* YSc2Pd4Al [#166]: r²SCAN field gradient Vzz (Y) -1.14 ×10²¹ V/m², field gradient's asymmetry (Y) 0.00, field gradient Vzz (Sc) 3.43 ×10²¹ V/m², field gradient's asymmetry (Sc) 0.00, quadrupole coupling size (Sc) 18.2 MHz, highest NQR line (Sc) 3.90 MHz